{"compound": "amorphous InGaZnO4", "system": "Ga atom (neighbours O at 1.84, 1.84, 1.86 and 1.88 Å; nearest metal Ga at 2.98 Å; 2.39 Å from the defect) at interstitial H (charge +1; as a hydroxyl; nearest metals Ga at 2.4 Å, Zn at 2.5 Å, Zn at 2.7 Å, Zn at 2.8 Å and Ga at 2.9 Å)", "method": "LAK ΔSCF on r²SCAN geometries", "remark": "not checked against measurements; a learned potential made the glass; includes a lasting rearrangement of the glass; without the cell's charged background, about 0.2 eV higher per unit of positive charge", "Ga 2p binding energy relative to the average for gallium in the defect-free film [eV]": 0.36}
{"compound": "amorphous Ga2O3 (a-Ga2O3)", "system": "Ga atom (with a share of the trapped electrons; neighbours O at 1.99, 2.02, 2.13 and 2.26 Å; nearest metal Ga at 2.45 Å; 1.45 Å from the defect) at an O vacancy (charge 0; the missing O was bonded to 3 Ga; nearest metals Ga at 1.4 Å, Ga at 1.5 Å, Ga at 2.3 Å, Ga at 3.2 Å and Ga at 3.6 Å)", "method": "HSE06 ΔSCF on r²SCAN geometries", "remark": "not checked against measurements; a learned potential made the glass", "Ga 2p binding energy relative to the average for gallium in the defect-free film [eV]": -0.65}
{"compound": "amorphous In-Ga-Zn oxide (In:Ga:Zn = 1:3:2)", "system": "Ga atom (neighbours O at 1.83, 1.84 and 1.84 Å; H at 1.57 Å; nearest metal Ga at 3.07 Å; 1.57 Å from the defect) at an O vacancy holding two H (charge +2; as one H on metal and a hydroxyl; the missing O was bonded to 2 Ga and 1 Zn; nearest metals Ga at 1.7 Å, Zn at 1.9 Å, Ga at 2.5 Å, Ga at 3.1 Å and In at 3.5 Å)", "method": "r²SCAN ΔSCF", "remark": "not checked against measurements; a learned potential made the glass; without the cell's charged background, about 0.2 eV higher per unit of positive charge", "Ga 2p binding energy relative to the average for gallium in the defect-free film [eV]": -0.19}
{"compound": "wurtzite GaN", "space_group": "P63mc", "system": "interstitial Ga, charge +3, atom: Ga with 6 N at 1.95 to 2.49 Å and 6 Ga at 2.41 to 2.58 Å, part of the defect", "method": "HSE06 ΔSCF on r²SCAN geometries", "remark": "such values missed their lab check, which had only other elements", "Ga 2p core-level shift (CLS) referenced to the ideal bulk crystal [eV]": 2.98}
{"compound": "non-crystalline In-Ga oxide of metal composition In:Ga = 1:1", "system": "Ga atom (with a share of the trapped electrons; neighbours O at 1.86, 1.90, 2.01 and 2.18 Å; nearest metal In at 2.65 Å; 1.58 Å from the defect) at an O vacancy (charge 0; the missing O was bonded to 1 In and 3 Ga; nearest metals In at 1.5 Å, Ga at 1.6 Å, Ga at 2.7 Å, Ga at 2.7 Å and Ga at 3.1 Å)", "method": "r²SCAN ΔSCF", "remark": "not checked against measurements; a learned potential made the glass; includes a lasting rearrangement of the glass", "Ga 2p binding energy relative to the average for gallium in the defect-free film [eV]": -0.32}
{"compound": "amorphous In-Ga-Zn oxide (In:Ga:Zn = 2:3:1)", "system": "Ga atom (with a share of the trapped electrons; neighbours O at 1.90, 1.93 and 1.98 Å; nearest metal Ga at 2.40 Å; 2.52 Å from the defect) at interstitial H (charge -1; as a hydroxyl; nearest metals Zn at 2.5 Å, Ga at 2.5 Å, Ga at 2.6 Å, Ga at 2.8 Å and Ga at 3.2 Å)", "method": "r²SCAN ΔSCF", "remark": "not checked against measurements; a learned potential made the glass; metals trap two of the electrons, and in HSE06 such forms are almost never as stable as charge +1; without the cell's charged background, about 0.2 eV higher per unit of positive charge", "Ga 2p binding energy relative to the average for gallium in the defect-free film [eV]": -0.29}
{"compound": "amorphous SiO2 on β-Ga2O3(010)", "system": "Ga atom (bonded to 4 O at 1.83 to 1.88 Å; 5.3 Å into the β-Ga2O3 from the interface) in a stack", "method": "r²SCAN ΔSCF on HSE06 geometries", "remark": "atoms' shifts narrowly missed their lab check; one small model of the interface", "Ga 2p binding energy shift with respect to the average peak position within the β-Ga2O3 [eV]": 0.15}
{"compound": "non-crystalline Ga-Zn oxide of metal composition Ga:Zn = 2:1", "system": "Ga atom (neighbours O at 1.83, 1.84 and 1.88 Å; H at 1.56 Å; nearest metal Ga at 2.96 Å; 1.56 Å from the defect) at interstitial H (charge -1; as H on metal; nearest metals Ga at 1.6 Å, Ga at 2.1 Å, Ga at 2.9 Å, Zn at 3.1 Å and Zn at 3.2 Å)", "method": "HSE06 ΔSCF on r²SCAN geometries", "remark": "not checked against measurements; a learned potential made the glass; usually not the lowest form at this charge; includes a lasting rearrangement of the glass; without the cell's charged background, about 0.2 eV higher per unit of positive charge", "Ga 2p binding energy relative to the average for gallium in the defect-free film [eV]": -0.47}
{"compound": "amorphous In-Ga oxide (In:Ga = 1:5)", "system": "Ga atom (neighbours O at 1.94, 1.94, 1.98, 1.98 and 2.00 Å; nearest metal Ga at 2.91 Å; 2.5 Å from the defect) at an O vacancy (charge +2; the missing O was bonded to 3 Ga; nearest metals Ga at 2.0 Å, Ga at 2.1 Å, Ga at 2.5 Å, In at 3.0 Å and Ga at 3.3 Å)", "method": "HSE06 ΔSCF on r²SCAN geometries", "remark": "not checked against measurements; a learned potential made the glass; without the cell's charged background, about 0.2 eV higher per unit of positive charge", "Ga 2p binding energy relative to the average for gallium in the defect-free film [eV]": 0.74}